Calculated properties

The band of the rock of CH3 bonded to N (the higher in wavenumber of 2 such; 3 modes per cell) at the reacting site after the step N-H* + Hf(NMe2)4 → N-Hf(NMe2)3* + HNMe2 on (0001) surface of β-Si$_{3}$N$_{4}$ bearing 6.0 NH$_{2}$ and 6.0 NH per square nanometer (cell area 1.5 nm²) was studied in GGA-PBEsol (remark: such values missed their lab check in r2SCAN+rVV10; the product may have lower forms), where its intensity-weighted ⟨ν̃_harm⟩ equals 1211 cm⁻¹.
Within rev-vdW-DF2, the band of the rock of CH2 bonded to C and N (mixed with the rock of CH3 bonded to C; one mode per cell) at the reacting site after the step O-H* + (O)2Hf(NEtMe)2* → (O)3Hf(NEtMe)* + HNEtMe (earlier: Hf(NEtMe)4 binds at O-H and loses NEtMe as HNEtMe, then the grafted group loses NEtMe as HNEtMe to another O-H) on OH-terminated amorphous SiO$_{2}$ (4.1 OH nm⁻²) (cell area 1.5 nm²) (remark: such values missed their lab check in r2SCAN+rVV10; one small patch, and a learned potential made the glass; the product may have lower forms) is found to have a harm. freq. of 769 cm⁻¹.
The ($\mathrm{Si_{Al}}$ + $\mathrm{C_{O}}$) complex in alpha-Al$_{2}$O$_{3}$ (charge +1, C1 symmetry, local vibrational mode: the only one, shared by the defect's C and Si) was studied in RPBE at r²SCAN's lattice (remark: its lab check passed, but had no case like this), where its harm. freq. equals 945 cm⁻¹.
The band of the wag of CH2 bonded to C and Ru (2 modes per cell) at the reacting site after the step Ru(dmbd)(CO)3 → Ru(dmbd)(CO)2* + CO* (dmbd = 2,3-dimethylbutadiene) on adsorbate-free Al(111) (cell area 1.1 nm²) was studied in rev-vdW-DF2 (remark: such values missed their lab check in r2SCAN+rVV10; the product may have lower forms), where its intensity-weighted ⟨ν̃_harm⟩ equals 934 cm⁻¹.